Calculated properties

Crystal	System	Theory	Remark	Log10 of the reaction probability per collision (100 °C, high-pressure limit)	Log10 of the reaction probability per collision (200 °C, high-pressure limit)	Log10 of the reaction probability per collision (300 °C, high-pressure limit)	Log10 of the reaction probability per collision (400 °C, high-pressure limit)
abstraction SiH(CH$_{3}$)$_{3}$(g) + NH$_{2}$(g) → SiH(CH$_{2}$)(CH$_{3}$)$_{2}$(g) + NH$_{3}$(g)	-	transition-state theory with Eckart tunneling on ωB97M-V//ωB97X-D3(BJ)	-	-7.7	-7.0	-6.5	-6.2
gas-phase oxygen transfer NbCp(CO)3 + N2O → NbOCp(CO)3 + N2	-	transition-state theory with Eckart tunneling on ωB97M-V//ωB97X-D3(BJ)	this method missed its lab check on rates; overstated, as the saddle lies below the reactants; a far lower saddle may exist	0.0	-0.1	-0.4	-0.7
gas-phase reaction between SiCl(CH$_{3}$)$_{3}$ and SiHCl yielding the insertion product CH$_{3}$Si(CH$_{3}$)$_{2}$SiHCl$_{2}$	-	transition-state theory with Eckart tunneling on ωB97M-V//ωB97X-D3(BJ)	this method missed its lab check on rates; may be far slower at low pressure	-8.4	-7.8	-7.4	-7.1
gas-phase reaction Ru(C2H5)Cp(CO)2 + cyclo[OSiH2OSiH2OSiH2OSiH2] → Ru(OSiH2OSiH2OSiH2OSiH2CH2CH3)Cp(CO)2	second reactant: a molecular model of a siloxane ring of four Si; surface modeled: silica	transition-state theory with Eckart tunneling on ωB97M-V//ωB97X-D3(BJ)	not checked against measurements	-38.6	-32.0	-27.7	-24.6
gas-phase ligand exchange SiH(N(CH3)2)3 + Al(CH3)3 → SiH(CH3)(N(CH3)2)2 + Al(N(CH3)2)(CH3)2	-	transition-state theory with Eckart tunneling on ωB97M-V//ωB97X-D3(BJ)	not checked against measurements; a lower saddle may exist	-12.0	-11.0	-10.3	-9.7
the gas-phase silylation Co(Me-amd)2 + Si2H6 → Co(Me-amd)(SiH3) + SiH3N(C(CH3)(NCH3))(CH3)	Me-amd: N,N'-dimethylacetamidinate	transition-state theory with Eckart tunneling on ωB97M-V//ωB97X-D3(BJ)	not checked against measurements	-11.3	-10.2	-9.5	-9.1
the gas-phase protolysis Ta(OH)Br4 + H2O → Ta(OH)2Br3 + HBr	-	transition-state theory with Eckart tunneling on ωB97M-V//ωB97X-D3(BJ)	this method missed its lab check on rates	-4.9	-4.9	-4.8	-4.7
gas-phase reaction RuCp2 + SiCl(OSiH3)3 → RuCpCl + Si(OSiH3)3(cyclo[CHCHCHCHCH])	second reactant: a molecular model of a chloride; surface modeled: silica	transition-state theory with Eckart tunneling on ωB97M-V//ωB97X-D3(BJ)	not checked against measurements	-38.2	-31.5	-27.1	-24.0